Calculated properties

Sb2 Sc1 Y1 (#164), neutral Sc vacancy defect (v_Sc), 36-site supercell, all Δμ = 0 relative to the elemental phases
functional: PET-MAD-S 1.6 (machine-learned potential)
defect formation energy: 4.39 eV

Hf7 N8 Zr1 (#2), neutral Hf vacancy defect (v_Hf) (site 4 of 4), 32-site supercell, all Δμ = 0 relative to the elemental phases
functional: DFT-r2SCAN
defect formation energy: 1.38 eV

NbRuAu (Cmcm), neutral Au vacancy, 36-atom cell, from the pure elements
functional: r²SCAN+D3(BJ)-ATM
remark: doubtful: it includes the strain energy of another functional's geometry
defect formation energy: 1.02 eV

Ni1 Si1 Ta1 (#189), neutral Ta vacancy defect (v_Ta), 27-site supercell, all Δμ = 0 relative to the elemental phases
functional: DFT-HSE06
remark: doubtful: it includes the strain energy of another functional's geometry
defect formation energy: 1.70 eV

C1 Mo4 N7 Zr4 (#6), neutral native N interstitial (N_i), 32-site supercell, all Δμ = 0 relative to the elemental phases
functional: DFT-PBEsol
defect formation energy: 0.41 eV

Al6 As5 Sb1 (#21), neutral As vacancy defect (v_As) (site 2 of 3), 24-site supercell, all Δμ = 0 relative to the elemental phases
functional: GAM
remark: doubtful: it includes the strain energy of another functional's geometry
defect formation energy: 3.42 eV

Ag1 Hf5 Sn3 (#193), neutral antisite Hf on the Ag sublattice (Hf_Ag), 36-site supercell, all Δμ = 0 relative to the elemental phases
functional: r²SCAN-L
remark: doubtful: it includes the strain energy of another functional's geometry
defect formation energy: 1.08 eV

Al1 As8 In7 (#160), neutral As vacancy defect (v_As) (site 7 of 8), 48-site supercell, all Δμ = 0 relative to the elemental phases
functional: DFT-PBEsol
defect formation energy: 2.39 eV

Ga1 N1 Nb2 (#194), neutral B interstitial (B_i), 32-site supercell, all Δμ = 0 relative to the elemental phases
functional: DFT-r2SCAN
remark: doubtful: it relaxed to a cell whose proportions differ from the given one's by over 8%
defect formation energy: 2.70 eV

Rh9 Ti2 Zn1 (#123), neutral antisite Rh on the Ti sublattice (Rh_Ti), 48-site supercell, all Δμ = 0 relative to the elemental phases
functional: DFT-r2SCAN
defect formation energy: 2.65 eV

Hf2TiSSe5 (P3m1), neutral Hf vacancy (next to 3 S and 3 Se), 36-atom cell, from the pure elements
functional: r²SCAN+D3(BJ)-ATM
remark: doubtful: the cell, or its vacuum, may be too small for this result
defect formation energy: 6.97 eV

Ca3Ni8In (R3m), neutral Ni vacancy (site 1 of 4), 36-atom cell, from the pure elements
functional: DFT-PBEsol
defect formation energy: 1.36 eV

Al2 Au3 (#166), neutral native Au interstitial (Au_i), 35-atom supercell, Au-rich conditions
functional: DFT-HSE06
remark: doubtful: it includes the strain energy of another functional's geometry
defect formation energy: 1.43 eV

Cd3 Hg2 Te5 (#8), neutral native Cd interstitial (Cd_i), 30-site supercell, all Δμ = 0 relative to the elemental phases
functional: DFT-HSE06
defect formation energy: 0.87 eV

Bi1 Sb4 Sc5 (#71), neutral Sc vacancy defect (v_Sc) (site 1 of 3), 30-site supercell, all Δμ = 0 relative to the elemental phases
functional: rMS-RPBEl
remark: doubtful: it includes the strain energy of another functional's geometry
defect formation energy: 3.49 eV

Ru3 Si2 W1 (#123), neutral Ru vacancy defect (v_Ru) (13-fold site), 24-site supercell, all Δμ = 0 relative to the elemental phases
functional: rev-vdW-DF2
remark: doubtful: it includes the strain energy of another functional's geometry
defect formation energy: 2.54 eV

Ba3 Hf2 O9 V1 (#164), neutral Cu interstitial (Cu_i), 30-site supercell, all Δμ = 0 relative to the elemental phases
functional: DFT-PBEsol
remark: doubtful
defect formation energy: 4.31 eV

B1 Rh6 Sc2 (#225), neutral B vacancy defect (v_B), 36-site supercell, all Δμ = 0 relative to the elemental phases
functional: DFT-HSE06
remark: doubtful: it includes the strain energy of another functional's geometry
defect formation energy: 2.71 eV

In3 N8 Sc5 (#47), neutral N vacancy defect (v_N) (site 3 of 4), 32-site supercell, all Δμ = 0 relative to the elemental phases
functional: r²SCAN+D3(BJ)
defect formation energy: 3.34 eV

Ag1 Ge2 La2 Pd1 (#187), neutral N interstitial (N_i), 24-site supercell, all Δμ = 0 relative to the elemental phases
functional: r²SCAN+SOC
remark: doubtful: it includes the strain energy of another functional's geometry
defect formation energy: -0.78 eV

tin(IV) oxide (#62), neutral Sn vacancy defect (v_Sn) (site 2 of 2), 48-atom supercell, O-rich conditions
functional: DFT-r2SCAN
defect formation energy: 6.86 eV

Ga8Se3S5 (P1), neutral Ga vacancy (site 2 of 8), 32-atom cell, from the pure elements
functional: DFT (LDA)
remark: doubtful: it includes the strain energy of another functional's geometry
defect formation energy: 2.25 eV

Mg2FeCo3 (R-3m), neutral Fe vacancy, 24-atom cell, from the pure elements
functional: rev-vdW-DF2
remark: doubtful: it includes the strain energy of another functional's geometry
defect formation energy: 1.25 eV

Pb1 S2 Sn1 (#166), neutral antisite Pb on the S sublattice (Pb_S) (next to 6 Pb), 32-site supercell, all Δμ = 0 relative to the elemental phases
functional: DFT-HSE06
remark: doubtful: it includes the strain energy of another functional's geometry
defect formation energy: 3.41 eV